Computed values

## ZnCu2Mg3Si2 [No. 156]
rVV10 results
atomic volume: 16.8 Å³ per atom

## AgKGeCl6 [No. 216]
LDA+SOC results
E_form: -1.06 eV per atom

## CoW2Ta2 [No. 139]
LDA (VWN) results
remark: not the ground state
average DOS within approximately ±0.2 eV of the Fermi level: 1.094 states/eV per atom
maximum local spin moment: 0.001 μB

## GaAlB2N4 [Amm2], +0.8% biaxial strain in the (001) plane
DFT-r2SCAN results
energy relative to the unstrained structure: 1.429 meV/atom
mean in-plane stress (negative in compression): 3.840 GPa

## Al4Te4BrClI2 [No. 1]
DSH results
computed electronic band gap: 3.18 eV

## CsLiHgS2 [I-4m2]
PET-MAD-S 1.6 (machine-learned potential) results
E_form: -1.07 eV per atom

## Al2In4PSb5 [No. 156]
PET-OMAD-S (machine-learned potential) results
E_form: -0.07 eV per atom

## In3AlAg4Mg2Sr2 [No. 8]
PET-MAD-S 1.6 (machine-learned potential) results
B0: 48 GPa

## Au3Zr2Al [No. 123]
vdW-DF-cx results
atomic volume: 18.0 Å³ per atom

## Al5AgS8 [F-43m]
DFT-PBEsol results
computed electronic band gap: 1.35 eV

## ordered ZnS0.5Te0.5 [No. 160]
DFT-r2SCAN results
remark: without LO-TO splitting
highest optical phonon frequency at Γ: 326 cm^-1

## ordered Mn2In0.5Al0.5 [No. 65]
DFT-PBEsol results
atomic volume: 12.5 Å³ per atom

## GaSbO4 [No. 216]
DFT-r2SCAN results
lowest q = 0 optical phonon frequency ν_opt (minus sign if imaginary): -127.3 cm^-1
average high-frequency dielectric constant: 2.347
n∞ (orientational average): 1.532
birefringence Δn (ne − no): 0.000

## CuPdAsS [No. 129]
DFT-r2SCAN results
atomic volume: 20.7 Å³ per atom

## Cu2GeSe2Te [No. 44]
DFT-r2SCAN results
E_form: -0.24 eV per atom

## MoZnF6 [No. 148]
DFT-PBEsol results
lowest q = 0 optical phonon frequency ν_opt (minus sign if imaginary): 96.33 cm^-1

## In5P2As2Sb [No. 8], uniaxial strain ε = +1.6% along [100]
PET-OMAD-S (machine-learned potential) results
energy relative to the unstrained structure: 1.900 meV/atom
uniaxial stress (tension positive): 1.321 GPa

## ordered Cd0.6Hg0.4Te [No. 119]
DFT-r2SCAN results
atomic volume: 35.4 Å³ per atom

## CoMoP [No. 189]
DFT-r2SCAN results
average DOS within approximately ±0.2 eV of the Fermi level: 0.620 states/eV per atom

## SiP [No. 186]
mTASK results
average DOS within approximately ±0.2 eV of the Fermi level: 0.258 states/eV per atom
avg. Fermi velocity vF: 8.591 10⁵ m/s

## Co2HfGa [P4/mmm], -1.5% biaxial strain in the (001) plane
DFT-PBEsol results
remark: without LO-TO splitting
highest optical phonon frequency at Γ: 246 cm^-1

## AgRuMo5Ti [No. 25]
HSE03 results
average DOS within approximately ±0.2 eV of the Fermi level: 0.702 states/eV per atom

## Li2KCsTe2 [No. 164]
DFT-r2SCAN results
directional harmonic mean hole mass ⟨1/mh*⟩⁻¹: 0.828 mₑ

## Zn3MgS2Te2 [No. 38]
DFT-r2SCAN results
lowest q = 0 optical phonon frequency ν_opt (minus sign if imaginary): 47.26 cm^-1